DFT results

We ran LDA (VWN) on STeV (#156) and found that its calculated band gap is 0.00 eV.

When As2Ga3InSb2 (#38) (external pressure of 2 GPa) is calculated with PBEsol+D3, the calculated band gap is 0.00 eV.

We ran HSE06 hybrid DFT on CoPtTaZn (#119) and found that its volume is 14.0 Å³/atom.

When S2TeZn3 (#156) ((0001) plane strained biaxially by -1.5%) is calculated with PET-MAD-S 1.6 (machine-learned potential), the energy relative to the unstrained cell is 4.213 meV/atom and the mean in-plane stress, positive in tension is -2.047 GPa.